Simulation summary

* Ru at the fcc Rh Σ5 (310)[001] symmetric tilt GB, substitutional at a Rh site 2.3 Å from the GB plane, one solute per 0.91 nm²: DFT (r2SCAN) (remark: this method missed its lab check) segregation energy relative to a substitutional site in bulk Rh (negative = favorable segregation) 0.01 eV
* P at the coincidence interface of Rh(111) with β-Si3N4(0001), most stable interstitial site, one solute atom per 1.56 nm², matched at 25:3 surface cells, rotated by 30°, Si3N4 strained by 2% and 2%: DFT (r2SCAN) (remark: not checked against measurements; an idealized interface, with no sites tried inside the Si3N4) segregation energy relative to a substitutional site in bulk Rh (negative = favorable segregation) -0.85 eV